We ran r²SCAN on Cs3TlCe2S6 in C2/m and found that its Eg (r2SCAN, no SOC) is 0.57 eV.

We ran r²SCAN on Na6HF5 in C2/m and found that its electron effective mass along a is 1.2 m0, its electron effective mass along [010] is 1.3 m0 and its conduction-band effective mass normal to the (001) plane is 14 m0.

When LiPt3B in P-62m is calculated with r²SCAN, the spectral extent of optical hyperbolicity is 0.00 eV and the mean imaginary part of the interband dielectric function from 800 to 2500 nm is 28.

When Ni5SiB in P4/mmm is calculated with r²SCAN, the silicon electric field gradient (Vzz) is -0.41 ×10²¹ V/m², the quadrupole asymmetry parameter for silicon is 0.00, the boron electric field gradient (Vzz) is 0.25 ×10²¹ V/m², the quadrupole asymmetry parameter for boron is 0.00, the magnitude of the B quadrupole coupling constant is 0.249 MHz and the highest B NQR frequency is 0.124 MHz.

When Ag2CdGeS4 in I-42m is calculated with r²SCAN, the bulk modulus B is 62 GPa.

We ran r²SCAN on Y4Co3Ge8 in Pmm2 and found that its C44 is 49.5 GPa, its C55 is 57.6 GPa and its C66 is 45.6 GPa.

When MgNi4Zn8 in I4/mmm is calculated with r²SCAN, the ε1 at 633 nm is -1.9 and the imaginary part of the dielectric constant at a wavelength of 633 nm is 14.

When C5H11NNiO7S in P21 is calculated with HSE, the calculated minimum direct band gap is 4.95 eV.

We ran r²SCAN on Rb2MgHg3F12 in R-3m and found that its electronic density of states N(EF) with SO coupling is 0.29 per eV per atom.

We ran r²SCAN on Zr2CoRu in P4/mmm and found that its zirconium electric field gradient (Vzz) is 0.33 ×10²¹ V/m², its quadrupole asymmetry parameter for zirconium is 0.00, its magnitude of the Zr quadrupole coupling constant is 1.41 MHz, its highest Zr NQR frequency is 0.423 MHz, its cobalt electric field gradient (Vzz) is 0.63 ×10²¹ V/m² and its quadrupole asymmetry parameter for cobalt is 0.00.

When LuHO in F-43m is calculated with r2SCAN shifted to the HSE06 gap, the direct absorption onset at α = 10 μm⁻¹ is 5.60 eV, the linear absorption coefficient (direct transitions, 589 nm) is 0.00 per μm and the theoretical maximum power conversion efficiency of a 0.5 μm thick solar cell from direct absorption is 0.0 %.

When Sc3CoIn2 in P4/mmm is calculated with r²SCAN, the C11 is 124 GPa, the C12 is 52.8 GPa, the C13 is 66.7 GPa, the C33 is 104 GPa, the C44 is 68.8 GPa and the C66 is 59.9 GPa.